Q: What does r2SCAN on HSE06 geometries give for Cd on Si's site in diamond cubic Si [Fd-3m] (charge +1, spin 3/2, about Td symmetry, nucleus: Si with 4 Si at 2.33 to 2.36 Å, 3.89 Å from the atom with the most spin, mean of 12 alike) (remark: the isotropic part lacks core polarization)?
A: The ²⁹Si isotropic hyperfine coupling constant is -0.84 MHz and the ²⁹Si anisotropic HFCC A_aniso (A∥ = A_iso + 2A_aniso) is -1.12 MHz.